Calculated properties

| formula | space group | functional | remark | average altermagnetic splitting ⟨ΔE⟩ from HSE06 [eV] |
|---|---|---|---|---|
| CoICl | Cc | a study of an altermagnet's splitting in HSE06 (with r2SCAN+rVV10's k-mesh correction) | from a coarse k-mesh | 0.068 |
| CoLi2GeO4 | Pc | a test of r2SCAN's magnetic order (no splitting calculated) | - | 0.000 |
| copper(II) chromite | I41/amd | a test of r2SCAN+U's magnetic order (no splitting calculated) | - | 0.000 |
| FeMn2Ni2F10 | P42/mnm | a study of an altermagnet's splitting in HSE06 (with r2SCAN+U's k-mesh correction) | from a coarse k-mesh | 0.016 |
| copper metasilicate | Pnma | a study of an altermagnet's splitting in HSE06 (with r2SCAN's k-mesh correction) | from a coarse k-mesh | 0.020 |
| Cs2FeCuH6 | P-3m1 | a test of r2SCAN's magnetic order (no splitting calculated) | - | 0.000 |
| OsO2F | C2 | a study of an altermagnet's splitting in HSE06 (with r2SCAN+rVV10's k-mesh correction) | - | 0.160 |
| Mn2BeCs2Te4 | P42/mcm | a test of r2SCAN+rVV10's magnetic order (no splitting calculated) | - | 0.000 |
| nickel chromate | Cmcm | a test of r2SCAN+U's magnetic order (no splitting calculated) | - | 0.000 |
| CeMnAsO | P4/nmm | a test of r2SCAN's magnetic order (no splitting calculated) | - | 0.000 |
| CsAg2F5 | C2/c | a study of an altermagnet's splitting in HSE06 (with r2SCAN's k-mesh correction) | from a coarse k-mesh | 0.046 |
| CsMnI3 | P63/mmc | a test of r2SCAN+rVV10's magnetic order (no splitting calculated) | - | 0.000 |
| cobaltkieserite (CoSO4·H2O) | - | a test of r2SCAN+U+rVV10's magnetic order (no splitting calculated) | - | 0.000 |
| OsPr2NaO6 | P21/c | a study of an altermagnet's splitting in HSE06 (with r2SCAN's k-mesh correction) | from a coarse k-mesh | 0.015 |
| HgAgCs2Cl6 | P42/mnm | a test of r2SCAN+rVV10's magnetic order (no splitting calculated) | - | 0.000 |
| KMo2Cl5F2 | C2 | a study of an altermagnet's splitting in HSE06 (with r2SCAN's k-mesh correction) | from a coarse k-mesh | 0.023 |
| WFeCl7 | Ama2 | a test of r2SCAN+rVV10's magnetic order (no splitting calculated) | - | 0.000 |
| NiFeO5P | C2/c | a study of an altermagnet's splitting in HSE06 (with r2SCAN+U's k-mesh correction) | - | 0.101 |
| Ti2O2F | C2/c | a test of r2SCAN+U's magnetic order (no splitting calculated) | - | 0.000 |
| Cu3Sr2O4Cl2 | I4/mmm | a test of r2SCAN's magnetic order (no splitting calculated) | - | 0.000 |
| CoO | P63/mmc | a study of an altermagnet's splitting in HSE06 (with r2SCAN+U's k-mesh correction) | from a coarse k-mesh | 0.068 |
| cobalt(II) chromate | Cmcm | a test of r2SCAN+U's magnetic order (no splitting calculated) | - | 0.000 |
| CrCo2Cl6 | C2/m | a test of r2SCAN+U+rVV10's magnetic order (no splitting calculated) | - | 0.000 |
| nickel(III) oxyhydroxide | Pmn21 | a test of r2SCAN's magnetic order (no splitting calculated) | - | 0.000 |
| dibarium ferrite | C2 | a study of an altermagnet's splitting in HSE06 (with r2SCAN+rVV10's k-mesh correction) | from a coarse k-mesh | 0.068 |
| Ba3NiO4 | R3c | a test of r2SCAN+U's magnetic order (no splitting calculated) | - | 0.000 |
| CoMnTeO6 | P42nm | a test of r2SCAN+U's magnetic order (no splitting calculated) | - | 0.000 |
| cupric fluoride | Pna21 | a study of an altermagnet's splitting in HSE06 (with r2SCAN's k-mesh correction) | from a coarse k-mesh | 0.026 |
| FeNa2Cl4 | Pbam | a study of an altermagnet's splitting in HSE06 (with r2SCAN+U's k-mesh correction) | from a coarse k-mesh | 0.001 |
| cesium cobalt trichloride | P63/mmc | a test of r2SCAN+U+rVV10's magnetic order (no splitting calculated) | - | 0.000 |
| Ca2CrTaO6 | P21/c | a study of an altermagnet's splitting in HSE06 (with r2SCAN+U's k-mesh correction) | - | 0.013 |
| FeVOF6 | Ima2 | a test of r2SCAN+U's magnetic order (no splitting calculated) | - | 0.000 |